First-principles data

Compound, Case, Method, Remark, ¹⁷O QCC (C_Q) [MHz]
amorphous phase of InGaZnO4 (270 K/ps quench), "O atom (bonded to 2 In and 1 Ga at 1.84 to 2.26 Å), defect-free, quenched sample 8", r2SCAN with semicore states, such values missed their lab check; a learned potential made the glass, 4.13